Computed values

[GFN1-xTB (tight binding)] W₄S₅Se₃ [P3m1] (remark: without LO-TO splitting): highest zone-center phonon frequency = 444 cm⁻¹
[r2SCAN+D3(BJ)] La₂I₅Br [Amm2]: density = 5.353 g/cm³, mean distance to the nearest neighbour = 3.191 Å, lattice constant a = 10.04 Å, lattice constant b = 4.388 Å, lattice constant c = 13.97 Å, mean distance from I to its 2 nearest neighbours = 3.280 Å